DFT results

diffusion of the Ni vacancy along the Σ5 (310)[001] symmetric tilt grain boundary in CsCl-type NiAl by RPBE (remark: not checked against measurements) -> segregation energy from the same defect in bulk NiAl (negative if bound) -0.06 eV